We ran LDA on SrPbHf₂O₆ (Imm2, no. 44) (remark: doubtful: it includes the strain energy of another functional's geometry) and found that its E_f is -3.35 eV per atom.
We ran TM on MoMnFeGa (F-43m, no. 216) and found that its E_f is -0.14 eV per atom.
When CuPbH₆ (R-3m, no. 166) is calculated with r2SCAN, the E_f is 0.50 eV per atom.
We ran r2SCAN on Sc₄CoCu₂Ga (R-3m, no. 166) and found that its E_f is -0.39 eV per atom.
We ran HSE06 on YSnGe (P6₃/mmc, no. 194) and found that its E_f is -0.39 eV per atom.
We ran TPSS on ZrTaCrC (P-6m2, no. 187) (remark: doubtful: it includes the strain energy of another functional's geometry) and found that its E_f is -0.05 eV per atom.
When La2ZnSi (P4/mmm) is calculated with SevenNet-0 (machine-learned potential), the E_f is -0.47 eV per atom.
When SmSc2O4Cl (P4/mmm) is calculated with PBEsol, the E_f is -3.10 eV per atom.
We ran vdW-DF2 on murdochite-type Mg₆MnO₈ (remark: doubtful: it includes the strain energy of another functional's geometry) and found that its E_f is -2.95 eV per atom.
We ran PET-OMat-S+D3(BJ) (machine-learned potential) on Au₂GaAsSe₄ (I-4, no. 82) and found that its E_f is -0.03 eV per atom.
When Ba₄Pd₄Li₃AgZn₄ (R3m, no. 160) is calculated with PET-OMat-S (machine-learned potential), the E_f is -0.41 eV per atom.
We ran PBEsol on Co3P2O8 (P-1) and found that its E_f is -1.50 eV per atom.
When Hf2Ir2Co2InGa (P-4m2) is calculated with LDA (remark: doubtful: it includes the strain energy of another functional's geometry), the E_f is -0.49 eV per atom.
We ran PBEsol on PbZn₃SeTe₃ (Amm2, no. 38) and found that its E_f is -0.27 eV per atom.
We ran PBEsol on BaAl₂GeO₆ (R-3, no. 148) and found that its E_f is -2.75 eV per atom.
We ran r2SCAN on LaCuS₂ (P6₃/mmc, no. 194) and found that its E_f is -1.56 eV per atom.
We ran PBEsol on InGa2BP4 (P-42m) and found that its E_f is -0.18 eV per atom.
When TaRuCoAl (Pmmm) is calculated with HSE06 (remark: doubtful: it includes the strain energy of another functional's geometry), the E_f is -0.63 eV per atom.
When ZrCoGa2 (Cmcm) is calculated with r2SCAN, the E_f is -0.53 eV per atom.
When CaRuPb₂O₆ (R3, no. 146) (ordered, space group R3, 43% unlike pairs) is calculated with HSE06 (remark: doubtful: it includes the strain energy of another functional's geometry), the E_f is -1.32 eV per atom.
We ran LDA on Ti2MoPd (P4/mmm) and found that its E_f is -0.46 eV per atom.
We ran r2SCAN+rVV10 on Bi₂Sb₄Se₉ (P-1, no. 2) (remark: doubtful: it includes the strain energy of another functional's geometry) and found that its E_f is -0.33 eV per atom.
When Ta₃Fe (Pm-3n, no. 223) is calculated with HSE06, the E_f is 0.32 eV per atom.
When ordered ZrSe₀.₅S₀.₅ (Aem2, no. 39) is calculated with PET-OMat-S (machine-learned potential), the E_f is -1.34 eV per atom.
When YIn₂Ga₂N₅ (Immm, no. 71) is calculated with SevenNet-0 (machine-learned potential), the E_f is -0.25 eV per atom.
When In₃NAsSb (Cm, no. 8) (ordered, space group Cm, 67% unlike pairs) is calculated with SevenNet-0 (machine-learned potential), the E_f is 0.09 eV per atom.
We ran TM on Li₂NbVS₄ (P-6m2, no. 187) (remark: doubtful: the cell isn't fully relaxed) and found that its E_f is -1.37 eV per atom.
When LuAl₂ (P6/mmm, no. 191) is calculated with r2SCAN, the E_f is -0.51 eV per atom.
We ran PBEsol on K₂ZrTaO₆ (Fm-3m, no. 225) and found that its E_f is -2.63 eV per atom.
When SrCa3Ti4O12 (Amm2) is calculated with MACE-MPA-0+D3(BJ) (machine-learned potential), the E_f is -3.38 eV per atom.
When WAgCoCu (F-43m, no. 216) is calculated with RPA@PBEsol (remark: doubtful: it includes the strain energy of another functional's geometry), the E_f is 0.63 eV per atom.
We ran r2SCAN-L on TiCuB (R3m, no. 160) and found that its E_f is -0.43 eV per atom.